First-principles data

r2SCAN+rVV10 gives a rearranged form of amorphous InGaZnO4 with OH, after adsorbing 6.9 HCl per nm² (1.16 nm² cell) (remark: a rebuilt layer, which a real surface needn't reach; from a provisional projection; one patch of a glass that a learned potential made) an average Ga-O back-bond ICOHP before surface modification (bonds that stay intact, surface Ga that receives 1 added Cl) of -6.37 eV and a final-state average ICOHP of the unbroken back bonds to O of surface Ga atoms having 1 added Cl neighbors of -5.69 eV. r2SCAN+rVV10 predicts that initially bare a-HfO$_{2}$ with 10.0 HF adsorbed per nm² (cell area 1.20 nm²) (remark: a rebuilt layer, which a real surface needn't reach; from a provisional projection; one patch of a glass that a learned potential made) has an average Hf-O back-bond ICOHP before surface modification (bonds that stay intact, surface Hf that receives 1 added F) of -4.66 eV and a final-state average ICOHP of the unbroken back bonds to O of surface Hf atoms having 1 added F neighbors of -4.52 eV. r2SCAN+rVV10 gives the initially bare amorphous Al$_{2}$O$_{3}$ surface after substitution of 2 F for each of 7.2 O atoms per nm² (cell area 1.11 nm²) (remark: a rebuilt layer, which a real surface needn't reach; from a provisional projection; one patch of a glass that a learned potential made; the slab may be too thin) an average Al-O back-bond ICOHP before surface modification (bonds that stay intact, surface Al that receives 1 added F) of -5.57 eV and a final-state average ICOHP of the unbroken back bonds to O of surface Al atoms having 1 added F neighbors of -5.97 eV. r2SCAN+rVV10 gives an initially pristine α-quartz SiO$_{2}$(0001) siloxane surface in which 2.8 oxygen atoms per nm² have each been exchanged for 2 F (cell area 1.44 nm²) (remark: a rebuilt layer, which a real surface needn't reach; from a provisional projection) an average Si-O back-bond ICOHP before surface modification (bonds that stay intact, surface Si that receives 1 added F) of -9.11 eV and a final-state average ICOHP of the unbroken back bonds to O of surface Si atoms having 1 added F neighbors of -9.17 eV. r2SCAN+rVV10 predicts that the initially clean wurtzite ZnO(10$\bar{1}$0) surface after adsorption of 8.9 HBr molecules per nm² (cell area 1.34 nm²) (remark: a rebuilt layer, which a real surface needn't reach; from a provisional projection) has an average Zn-O back-bond ICOHP before surface modification (bonds that stay intact, surface Zn that receives 1 added Br) of -2.41 eV and a final-state average ICOHP of the unbroken back bonds to O of surface Zn atoms having 1 added Br neighbors of -1.80 eV. r2SCAN+rVV10 predicts that anatase TiO$_{2}$(101), initially without adsorbates, modified by swapping 5.2 O per square nanometre for 2 Cl apiece (cell area 1.16 nm²) (remark: from a provisional projection) has an average Ti-O back-bond ICOHP before surface modification (bonds that stay intact, surface Ti that receives 1 added Cl) of -3.76 eV and a final-state average ICOHP of the unbroken back bonds to O of surface Ti atoms having 1 added Cl neighbors of -4.41 eV.